## triclinic CuO6V2 in P-1, (001) in-plane biaxial strain of -2.4%
r2SCAN results
volume: 11.6 Å^3/atom